Calculated properties

With HSE06 on r2SCAN geometries, we obtain for an O atom (bonded to 1 In, 2 Ga and 1 Zn; 2.73 Å from the defect) at an O vacancy (charge 0; the missing O was bonded to 2 In, 1 Ga and 1 Zn; nearest metals Zn at 1.8 Å, In at 1.9 Å, In at 2.7 Å, Ga at 3.3 Å and Ga at 3.5 Å) in melt-quenched amorphous InGaZnO₄ (quench rate 270 K/ps) (remark: such values missed their lab check; a learned potential made the glass; includes a lasting rearrangement of the glass) an oxygen-17 quadrupolar coupling C_Q of 2.71 MHz.